Computed values

Crystal & Case & Theory & Remark & log10 of the equilibrium fractional coverage by the intact molecule at 250 °C, ignoring reactions \\
\hline
amorphous HfO2 with 6.7 OH per nm² & tetrakis(dimethylamido)hafnium adsorbed on a full inhibitor layer of 1-octanethiol (bound by OctSH + OH* → C8H17S* + H2O; 4.2 per nm²), less one molecule per cell,, 1.19 nm² cell, gas at 10 Pa & transition-state theory on HSE06-D3(BJ)//r²SCAN+rVV10 & not checked against measurements; one patch of a glass that a learned potential made; with estimated vibrations & -8.7 \\
pristine Ru(0001) & bis(cyclopentadienyl)dimethylhafnium adsorbed on a full inhibitor layer of butanal (bound by butanal → C4H7O* + ½ H2; 3.8 per nm²), less one molecule per cell,, 1.57 nm² surface unit cell, gas-phase pressure of 10 Pa & transition-state theory on rev-vdW-DF2//r²SCAN+rVV10 & not checked against measurements; the inhibitors move aside, over an unknown barrier; with estimated vibrations & -7.3 \\
bare Cu(111) & (2,4-dimethylpentadienyl)(ethylcyclopentadienyl)ruthenium adsorbed on a full inhibitor layer of acetic acid (bound by AcOH → C2H3O2* + ½ H2; 6.7 per nm²), 1.48 nm² cell, gas at 10 Pa & transition-state theory on optB88-vdW//r²SCAN+rVV10 & not checked against measurements; with estimated vibrations & -10.3 \\
pristine W(110) & (cyclopentadienyl)trimethoxohafnium adsorbed on a full inhibitor layer of aniline (bound by aniline → C6H6N* + ½ H2; 2.7 per nm²), 1.48 nm² surface unit cell, gas-phase pressure of 10 Pa & transition-state theory on rev-vdW-DF2//r²SCAN+rVV10 & not checked against measurements; with estimated vibrations & -8.1 \\